Calculated properties

compound & space group & case & method & remark & result \\
\hline
RuH2(PF3)4* + H* → RuH(PF3)4* + H2* step on Al-terminated RuAl(100) bearing a H precoverage of 13.6 atoms per nm² & - & 1.61 nm² surface supercell & r2SCAN+rVV10//rev-vdW-DF2 & the same calculation in rev-vdW-DF2 missed its lab check on clean surfaces' barriers; the clean surface's value is doubtful; the clean surface's cell may differ in width & transition-state energy relative to that on the clean surface, both referenced to the gas phase -0.62 eV \\
gaseous InMe3(SMe2) & - & name: (dimethyl sulfide)trimethylindium & G0W0@ωB97X-D3(BJ)//ωB97X-D3(BJ) & - & binding energy of occupied level 1, counted from the highest, with levels of like energy grouped 8.7 eV \\
vitreous Zr2Al2O7 & - & reaction Al-O + H2 → Al-H + H-O of one molecule with one Al-O bond, at one 1.81 Å bond of the attacked AlO5 unit, selected for low transition-state energy, the leaving O bound to 1 Al and 2 Zr at 101° and 125° from the bond & r2SCAN+rVV10 & this method missed its lab check on reaction energies; a learned potential made the glass; other bonds change too; the search is unsure in glasses with a metal; the attacked bond doesn't fully break & product-state energy with the free molecule plus empty glass as the zero of energy (negative = more stable) 0.97 eV \\
YF3(010) surface with one added formula unit of YF3 & - & reaction Y* + 3 F* + CH4(g) → YF2(CH3)(g) + HF(g) at the added Y atom (originally bonded to 6 F), surface unit cell of 1.66 nm² & ωB97M-V//r2SCAN+rVV10 & r2SCAN+rVV10 missed its lab check on which materials etch & overall reaction energy per removed atom 6.11 eV \\
anatase TiO2 & - & Ti-site vanadium, charge 0, spin 1/2, about Cs symmetry, nucleus: Ti with 6 O at 1.90 to 1.99 Å, 3.01 Å from the atom with the most spin, mean of 2 alike & PBEsol on HSE06 geometries & hardly checked against measurements for such a metal & ⁴⁷Ti isotropic hyperfine coupling constant -3.51 MHz; ⁴⁷Ti anisotropic hyperfine coupling b (A∥ = a + 2b) -0.23 MHz \\
amorphous Ga2O3 & - & O atom (neighbours Ga at 1.85 Å (which has 5 O), Ga at 1.87 Å (4 O), Ga at 1.91 Å (3 O); 5.02 Å from the defect) at an O vacancy holding one H (charge 0; as H on metal; the missing O was bonded to 3 Ga; nearest metals Ga at 1.9 Å, Ga at 2.1 Å, Ga at 2.1 Å, Ga at 3.1 Å and Ga at 3.6 Å) & HSE06 on r2SCAN geometries & a learned potential made the glass; this form is never the stable one in HSE06 & local s spin magnetization inside the PAW sphere 0.013 electrons; p contribution to the atom's net spin in its projector augmented-wave (PAW) sphere 0.048 electrons \\
Ni2Si & Pnma & Sb migration by the vacancy mechanism, starting from Sb on Ni's site and a vacancy of Ni, whose lowest pair has Sb moved to Si's site, axes b < a < c & optB86b-vdW on r2SCAN geometries & not checked against measurements; an upper bound; activation energies built on it missed their lab check & migration energy along [010] 1.45 eV; upper-bound migration barrier for diffusion in the (001) plane 1.52 eV; upper bound on the 3D migration barrier 1.56 eV; highest transition-state energy among the impurity hops, referenced to the ground-state impurity–vacancy complex 1.05 eV \\
ordered Hf0.5Zr0.5O2 & Pc, no. 7 & Hf-site W next to Zr-site La, polar orthorhombic phase, Hf and Zr in alternate (001) planes, charge -2, spin 3/2, about C1 symmetry, nucleus: Zr with 7 O at 2.05 to 2.22 Å, 3.48 Å from the atom with the most spin & HSE06 & hardly checked against measurements for such a metal; the isotropic part lacks core polarization & ⁹¹Zr anisotropic hyperfine coupling constant b (A∥ = a + 2b) -0.33 MHz \\
aqueous GaCl2(H2O)-SbH2 + HBr reaction (Ga–Sb cleavage, GaSb cluster model) & - & extra explicit H2O: 3, etchant: 1 mol/L, preassociated, pathway: metal binds incoming ligand first & LC-ωPBE-D3(BJ)/SMD//B3LYP-D4 & this method missed its lab check; in ωB97M-V/SMD it lies below a neighboring minimum, so is no barrier from that side; the vibrations don't confirm a saddle; includes the metal's uptake of water; the metal may hold too few waters & Gibbs free energy of TS3 (Ga-Sb bond cleavage) relative to the separated reactants at 25 °C 34.5 kJ/mol \\
zinc-blende GaAs & F-43m, no. 216 & Ga-on-As antisite defect next to a Ga-on-As antisite defect, charge -1, spin 1/2, about C1 symmetry, nucleus: Ga with 3 As at 2.45 Å and 1 Ga at 2.55 Å, 2.55 Å from the atom with the most spin & HSE06 & sensitive to the k-mesh & Voronoi spin population of the atom 0.192 electrons; integrated s spin density inside the atomic PAW sphere 0.021 electrons; l = 1 component of the spin population in the atom's PAW sphere 0.145 electrons; integrated d spin density inside the atomic PAW sphere 0.012 electrons \\
bare ruthenium (0001) substrate & - & band of the antisymmetric deformation of CH3 bonded to N (the lower in wavenumber of 2 such; 2 modes per cell) at the reacting site before the step NMe2* → MeN=CH2* + H* (earlier: NMe2 is adsorbed alone), 1.0 nm² supercell & r2SCAN+rVV10 & such values missed their lab check in r2SCAN+rVV10 & intensity-weighted ⟨ν̃_harm⟩ 1367 cm⁻¹; harmonic freq. (deuterated, H → D) 979 cm⁻¹ \\
electron-induced gas-phase heterolytic cleavage of SbCl2(NiPr2) to SbCl2⁻ and NiPr2⁺ with rearrangement of the cation & - & - & ωB97M-V//ωB97X-D3(BJ) & not checked against measurements; a ground state's spin is unsure & thermochemical threshold Eth(0 K) 5.10 eV \\
amorphous Ga-Zn-O with Ga:Zn = 2:1 & - & O atom (bonded to 2 Ga and 2 Zn; 2.81 Å from the defect) at an O vacancy holding one H (charge -1; as H on metal; the missing O was bonded to 2 Ga and 1 Zn; nearest metals Ga at 1.7 Å, Zn at 2.0 Å, Ga at 2.5 Å, Zn at 3.0 Å and Ga at 3.1 Å) & r2SCAN & such values missed their lab check; a learned potential made the glass; metals trap two of the electrons & electric quadrupole coupling constant C_Q of the O-17 nucleus -3.89 MHz; EFG asymmetry parameter η 0.52 \\
surface reaction CHC(C)NH2_ads → CHC(C)NH_ads + H_ads on CoSi2(110), Co/Si termination & - & - & optB88-vdW//rev-vdW-DF2 & the same calculation in rev-vdW-DF2 missed its lab check & ETS − EIS, with the adsorbed reactant as initial state 0.88 eV \\
c-BP & - & Al at an interstitial site, defect charge +2, spin magnetic moment 1 μB & r2SCAN & - & d(Al–B) for the 4 closest B atoms 2.05 Å; d(Al–P) for the 6 closest P atoms 2.39 Å \\
reaction SiH3CH3* → SiH2CH3* + H* on Ru/Si-terminated CsCl-type RuSi(110) with 6.2 CO per nm² preadsorbed & - & 0.97 nm² surface supercell & harmonic transition-state theory on rev-vdW-DF2 & this method missed its lab check on clean surfaces' barriers & common logarithm of the rate constant of the back reaction in s⁻¹ per site, at 300 °C and unit coverages 4.7; log10 of the reactive uptake coefficient at 300 °C, excluding site blocking by the layer -0.3 \\
the aqueous cleavage of the Ge-H bond of GeH(SiH3)2-H (a cluster model of SiGe) by OH⁻ with N(CH3)4⁺ & - & 3 further explicit waters, etchant at 1 mol/L, its parts already together, direct path with no adduct & ωB97M-V/SMD//B3LYP-D4 & this method missed its lab check & electronic energy change on forming the reactant complex from the isolated reactants -29.6 kJ/mol; intermediate's electronic energy (after bond scission and attachment of a new group to the center) referenced to the reactants at infinite separation 55.2 kJ/mol; electronic energy of TS2 (H transfer) relative to the separated reactants 72.8 kJ/mol; electronic energy change from the isolated reactants to the product complex -10.7 kJ/mol \\
bare W(110) & - & C atom (bonded to H and 2 C, and to 2 W of the surface; C-C 1.44 to 1.46 Å, C-surface W 2.54 to 2.62 Å) of intact adsorbed benzotriazole, coverage 0.88 per nm² & r2SCAN on r2SCAN+rVV10 geometries & - & ground-state Bader charge of C -0.18 e; Bader charge of C with the core hole (hole charge included) -1.23 e; increase in the adsorbate's Bader electron population with the core hole (an overestimate of the charge transfer) 0.86 \\
baddeleyite (ZrO2) & - & Zr-site Y next to Zr-site Ti, charge -1, atom: O with 1 Ti at 1.82 Å, 1 Zr at 2.18 Å and 1 Y at 2.26 Å, 1.8 Å from the defect & r2SCAN ΔSCF & such values missed their lab check & O 1s BE shift referenced to the same crystallographic site in the pristine host -0.12 eV; O 1s XPS chemical shift vs. the mean of all oxygen sites in the defect-free crystal -0.34 eV; O 1s initial-state CLS vs. the equivalent site in defect-free bulk 0.07 eV; final-state contribution to the O 1s core-level shift relative to the same site in the perfect crystal -0.19 eV \\
cubic Sc2O3 & Ia-3 & interstitial Mo & r2SCAN with HSE06 band edges & a lower state may be missing; such peaks were too low in GaN & emission maximum assuming radiative hole capture by a center of charge +1 2.08 eV \\
WC & P-6m2 & Sc migration by the vacancy mechanism, on W's site, paired with a vacancy of W, rich limits set by the pure elements or spontaneous vacancies, ignoring other compounds & optB86b-vdW on r2SCAN geometries & the same calculation in r2SCAN missed its lab check; may not be converged with the cell's size; diffusion in real samples may be far faster & diffusion activation energy at the equilibrium vacancy concentration under W-rich conditions 9.74 eV; diffusion activation energy at the equilibrium vacancy concentration under C-rich conditions 9.25 eV \\
CHC adsorbed on Al/Cu-terminated θ-CuAl2(101) & - & - & RPBE//rev-vdW-DF2 & the same calculation in rev-vdW-DF2 missed its lab check & formation energy w.r.t. CH4(g) + H2(g) 4.15 eV \\
wurtzite GaN & - & Fe at an interstitial site, total magnetic moment 5 μB for q = +3 and 4 μB for q = +2 & HISS & such values missed their lab check & lattice relaxation energy in charge state +3, starting from the relaxed structure of charge state +2 0.56 eV; Huang–Rhys factor in charge state +3, starting from the geometry of charge state +2 11; 1D effective phonon energy ħΩ, charge +3, +3/+2 CCD 43 meV; lattice relaxation energy in charge state +2, starting from the relaxed structure of charge state +3 0.57 eV; Huang–Rhys factor in charge state +2, starting from the geometry of charge state +3 11; 1D effective phonon energy ħΩ, charge +2, +3/+2 CCD 45 meV \\
amorphous In-Zn-O with In:Zn = 5:1 & - & O atom (bonded to 3 In; 2.72 Å from the defect) at interstitial H (charge +1; as a hydroxyl; nearest metals In at 2.6 Å, In at 2.6 Å, In at 2.6 Å, In at 2.8 Å and In at 3.4 Å) & r2SCAN & not checked against measurements; a learned potential made the glass; without the cell's charged background, about 0.2 eV higher per unit of positive charge; with the core hole its sign may differ & ΔEB(O 1s, initial state) with respect to the pristine-film O average 0.19 eV; initial-state oxygen 1s core-electron binding energy minus that of the same atom without the defect 0.14 eV \\
Nb-site Zr in amorphous NbN & - & mean of the per-site values & PBEsol on r2SCAN geometries & not checked against measurements; a learned potential made the glass & substitutional formation energy referenced to bulk Zr and bulk Nb -1.05 eV \\
4H-SiC & P63mc & S on C's site next to a vacancy of C, on the hexagonal site of C and the quasi-cubic site of C, net spin 0 μB at charge +2 and 1 μB at charge +1 & r2SCAN & such energies were too low in their lab check & vertical emission energy for radiative electron capture at charge state +2 0.83 eV; vertical photoionization energy for electron emission from charge state +1 2.14 eV; Eem for hole capture at q = +1 (vertical, if radiative) 0.47 eV; vertical absorption energy for exciting a valence band electron to the defect at charge +2 1.78 eV \\
gas-phase dissociative ionization e⁻ + Zr(SiMe3)(OMe)3 → Zr(SiMe3)(OMe)2⁺ (rearranged) + OCH3 + 2 e⁻ & - & - & PBE0-D3(BJ)//ωB97X-D3(BJ) & not checked against measurements & thermochemical threshold Eth(0 K) 10.30 eV \\
baddeleyite-type HfO2 & - & Hf-site Y next to Hf-site W, charge 0, spin 1/2, about C1 symmetry, nucleus: O with 1 W at 1.93 Å and 2 Hf at 2.16 to 2.17 Å, 1.93 Å from the atom with the most spin & HSE06 & - & isotropic ¹⁷O hyperfine constant A_iso 3.68 MHz; anisotropic part b of the ¹⁷O hyperfine interaction (A∥ = a_iso + 2b) -5.57 MHz; Voronoi spin population of the atom 0.028 electrons; integrated s spin density inside the atomic PAW sphere -0.001 electrons; l = 1 component of the spin population in the atom's PAW sphere 0.001 electrons \\
Ge & Fd-3m, no. 227 & Pd dopant on the Ge lattice site at the Shockley partial with 30° between its line and Burgers vector, Burgers vector 1/6⟨112⟩, line along ⟨110⟩, glide plane (111), core structure: glide set, with its core atoms paired along the line, one defect per 16.1 Å of line & HSE06 on r2SCAN geometries & the same calculation in r2SCAN missed its lab check in Si; an electronic state is unsure & defect–dislocation interaction energy at EF = Eg/2 above the VBM, attraction counted as positive, charge -1 at the core and 0 in bulk 1.22 eV; Eb to the dislocation (q = 0, Eb > 0 attractive) 1.15 eV; Eb to the dislocation (q = -1, Eb > 0 attractive) 1.27 eV \\
BN & F-43m, no. 216 & N-site C, total magnetic moment 0 μB for q = +1 and 1 μB for q = 0 & HISS & such barriers missed their lab check, and real ones can be far lower & classical hole trapping barrier from configuration-coordinate potential energy curves, defect charge 0 before capture 0.03 eV; Marcus activation energy for hole capture by the defect in charge state 0 0.04 eV \\
amorphous In-Zn-O with In:Zn = 1:5 & - & O atom (bonded to 4 Zn; 2.77 Å from the defect) at interstitial H (charge -1; as H on metal; nearest metals Zn at 1.6 Å, Zn at 1.7 Å, Zn at 2.4 Å, Zn at 2.5 Å and In at 3.1 Å) & HSE06 on r2SCAN geometries & such values missed their lab check; a learned potential made the glass; usually not the lowest form at this charge & electric quadrupole coupling constant C_Q of the O-17 nucleus 2.61 MHz \\
H/Si(111) (H-capped everywhere but the reacting site) & - & gain peak (mostly the Si-H stretch of SiH bonded to three Si) in the infrared difference spectrum (after less before, reacting groups only, field normal to the surface, 20 cm-1 line width) of the step B2H6(g) → BH3* + BH3(g) (at two neighbouring top atoms (bare Si and bare Si)), 1.2 nm² supercell & r2SCAN+rVV10 & the product may have lower forms & harmonic vibrational frequency 2177 cm⁻¹ \\